PBE0 predicts that wurtzite AlN in P63mc (remark: the highest of several in any direction) has a zone-center LO phonon frequency of 932 cm-1. Experiment gives it a zone-centre LO phonon of 895 cm⁻¹ (wurtzite, E1 (E perpendicular to c)).
BLYP gives perovskite KCoF3 (remark: the highest of several) a zone-center LO phonon frequency of 447 cm-1.
r2SCAN predicts that delafossite CuGaO2 in R-3m (remark: the highest of several in any direction) has a zone-center LO phonon frequency of 755 cm-1.
r²SCAN+D4 gives β-K2SO4 (remark: the highest of several in any direction) a zone-center LO phonon frequency of 1192 cm-1.
BLYP gives normal spinel MgAl2O4 (remark: the highest of several) a zone-center LO phonon frequency of 807 cm-1.
HSEsol predicts that K2CrO4 in Pnma (remark: the highest of several in any direction) has a zone-center LO phonon frequency of 1034 cm-1.
MS2 predicts that B1 LaS (remark: the same as its TO mode, since it is a metal in this method) has a zone-center LO phonon frequency of 262 cm-1.
HSEsol gives monoclinic CuO in C2/c (remark: the highest of several in any direction) a zone-center LO phonon frequency of 681 cm-1.
r²SCAN0 predicts that 2H-SnS2 in P-3m1 (remark: the highest of several in any direction) has a zone-center LO phonon frequency of 374 cm-1.
BLYP gives layered LiCoO2 in R-3m (remark: the highest of several in any direction) a zone-center LO phonon frequency of 601 cm-1.
B3LYP gives orthorhombic Ag2WO4 in Pnn2 (remark: the highest of several in any direction) a zone-center LO phonon frequency of 904 cm-1.
r2SCAN predicts that 3R-LaCuO2 (remark: the highest of several in any direction) has a zone-center LO phonon frequency of 700 cm-1.
r²SCAN+U predicts that magnetite (Fe3O4) (remark: the highest of several; with HSE06's ε∞) has a zone-center LO phonon frequency of 688 cm-1.
r²SCAN+rVV10 predicts that Mn3O4 in I41/amd (remark: the highest of several in any direction; with HSE06's ε∞) has a zone-center LO phonon frequency of 711 cm-1.
r²SCAN+D4 predicts that 2H-WSe2 in P63/mmc (remark: the highest of several in any direction) has a zone-center LO phonon frequency of 309 cm-1.
revPBE predicts that scheelite-type SrWO4 (remark: the highest of several in any direction) has a zone-center LO phonon frequency of 863 cm-1.
PBE+D3 predicts that rhombohedral Sc3CrO6 in R-3 (remark: the highest of several in any direction) has a zone-center LO phonon frequency of 710 cm-1.
PBE+U gives SrFe12O19 in P63/mmc (remark: the highest of several in any direction) a zone-center LO phonon frequency of 646 cm-1.
r²SCAN+D3 predicts that spinel ZnCr2S4 in Fd-3m (remark: D3 may have made this false; the highest of several; with HSE06's ε∞) has a zone-center LO phonon frequency of 399 cm-1.
PBE+D3 gives cubic CdO in Fm-3m (remark: the same as its TO mode, since it is a metal in this method) a zone-center LO phonon frequency of 249 cm-1. In experiments on it, the zone-centre LO phonon is 65.5 meV.
LAK predicts that rock-salt YbTe (remark: the same as its TO mode, since it is a metal in this method) has a zone-center LO phonon frequency of 107 cm-1. As measured, it has a zone-centre LO phonon of 145 cm⁻¹ (IR).
revPBE predicts that double perovskite Cs2NaFeCl6 in Fm-3m (remark: the highest of several) has a zone-center LO phonon frequency of 246 cm-1.
RPBE predicts that tetragonal LiYF4 in I41/a (remark: the highest of several in any direction) has a zone-center LO phonon frequency of 526 cm-1.
r2SCAN gives tetragonal NdVO4 (remark: the highest of several in any direction) a zone-center LO phonon frequency of 955 cm-1.
PBEsol predicts that pyrochlore Y2Ti2O7 in Fd-3m (remark: the highest of several) has a zone-center LO phonon frequency of 716 cm-1.
r²SCAN+rVV10 predicts that monoclinic K3YF6 (remark: the highest of several in any direction) has a zone-center LO phonon frequency of 477 cm-1.
BLYP gives pyrophanite (MnTiO3) (remark: the highest of several in any direction) a zone-center LO phonon frequency of 645 cm-1.
B3LYP gives rutile-type MnF2 (remark: the highest of several in any direction) a zone-center LO phonon frequency of 476 cm-1.
revPBE predicts that scheelite-type BaMoO4 in I41/a (remark: the highest of several in any direction) has a zone-center LO phonon frequency of 870 cm-1.
BLYP gives tetragonal Na3SbS4 in P-421c (remark: the highest of several in any direction) a zone-center LO phonon frequency of 361 cm-1.
PBE gives rhombohedral RbClO3 in R3m (remark: the highest of several in any direction) a zone-center LO phonon frequency of 974 cm-1.
PBEsol gives delafossite CuInO2 in R-3m (remark: the highest of several in any direction) a zone-center LO phonon frequency of 698 cm-1.